Calculated properties

1. NiAuSn2 [P-3m1]: r2SCAN+rVV10 ¹¹⁹Sn quadrupole splitting 0.62 mm/s
2. inverse perovskite La$_3$SnN: r2SCAN+rVV10 ¹¹⁹Sn quadrupole splitting 0.00 mm/s
3. Rb$_2$SnAs$_2$O$_6$ [P$\bar{3}$m1]: r2SCAN+rVV10 ¹¹⁹Sn quadrupole splitting 0.05 mm/s
4. bct tin [I4/mmm]: r2SCAN+rVV10 ¹¹⁹Sn quadrupole splitting 0.22 mm/s